DFT results

the (110) MgGa$_2$ surface (I4/mmm, No. 139) (slab thickness = 10.7 Å) was studied in r2SCAN+SOC, where its specific surface energy equals 0.56 J m-2.